Calculated properties

B2GP-PLYP-D3(BJ)//ωB97X-D3(BJ) predicts that the splitting of a free NiHI molecule into neutral NiI and H fragments (remark: not checked against measurements) has a bond dissociation energy at 0 K of 1.61 eV.
r²SCAN-D4/SMD//B3LYP-D4 predicts that aqueous Ge-H hydrolysis of the SiGe model cluster GeH2(SiH3)-H by H2O (direct mechanism in pure water, no adduct, 3 extra explicit H2O) (remark: this method missed its lab check) has a Gibbs energy of the reactant complex relative to the separated reactants (25 °C) of 21.9 kJ/mol, a Gibbs energy of the transition state relative to the separated reactants (Ge-O forms, Ge-H breaks and 4 H transfers, 25 °C) of 168.0 kJ/mol and a Gibbs energy of the product complex relative to the separated reactants (25 °C) of 20.1 kJ/mol.
r²SCAN+rVV10 gives the reaction Ni* + 2 F* + HCl(g) → Ni vacancy + NiFCl(g) + HF(g) at a top Ni atom (originally bonded to 5 F) on (110)-oriented NiF2 surface (surface area of 1.20 nm² per cell) (remark: this method missed its lab check on which materials etch) an overall reaction energy per atom removed of 5.07 eV.
transition-state theory on rev-vdW-DF2//r²SCAN+rVV10 gives the reaction [C5H4N]* + Ru(EtCp)2 → EtCp* + [C5H4N]Ru(EtCp)* (Ru(EtCp)2 = bis(ethylcyclopentadienyl)ruthenium) at a full inhibitor layer of pyridine (bound by pyridine → C5H4N* + ½ H2; 4.5 per nm²), less one molecule per cell, on clean TiN(100) (in-plane cell area 1.78 nm², pressure of the gas 10 Pa) (remark: not checked against measurements; a structure isn't fully relaxed; from a constrained structure, not a true saddle; with estimated vibrations) a log10 of the reaction probability per collision (250 °C) of -58.3.